Task: estimate the HSE06 (relaxed in HSE06) + transition-state theory with r2SCAN prefactors result for interstitial H in amorphous InGaZnO4 of low density (4.75 g/cm³) (168-atom sample no. 2) (remark: a learned potential made the glass; the activation energy is too high, to judge by measurements).
Answer: log10 of the defect's diffusivity in cm²/s (charge +1, at 100 °C) -23.3